With PBE, we obtain for CoPt₂Ni (#8) (-1% uniaxial strain along [100]) a theoretical electronic band gap of 0.0 eV. With GW (G0W0 from PBE), we obtain for Ga₂AlP₂As (#156) a theoretical electronic band gap of 1.7 eV.